Simulation summary

glassy InGaZnO4, Zn atom (bonded to 4 O and 1 H; to 5 O without the defect; 1.94 Å from the defect) at an O vacancy holding one H (charge +1; as H on metal; the missing O was bonded to 1 In, 1 Ga and 2 Zn; nearest metals Ga at 1.9 Å, Zn at 2.3 Å, Zn at 2.4 Å, In at 2.5 Å and Zn at 3.2 Å) by r²SCAN (remark: not checked against measurements; a learned potential made the glass; without the cell's charged background, about 0.2 eV higher per unit of positive charge; with the core hole its sign may differ) → initial-state Zn 1s core-level shift (CLS) from the mean Zn binding energy in the defect-free film 0.18 eV, defect-induced initial-state shift in the Zn 1s binding energy of the same atom 0.10 eV